bare Cu(111) slab, reaction [C4H4N]* + Hf(NMe2)4 → NMe2* + [C4H4N]Hf(NMe2)3* (Hf(NMe2)4 = tetrakis(dimethylamido)hafnium) at a full inhibitor layer of pyrrole (bound by pyrrole → C4H4N* + ½ H2; 4.0 per nm²), simulation cell cross-section 1.48 nm² / r2SCAN+rVV10 / shorter reacting Hf-N distance at the transition state 2.28 Å / max of the two reacting Hf-N distances at the TS 2.93 Å / d(N–Cu) of the reacting pair at the TS 1.96 Å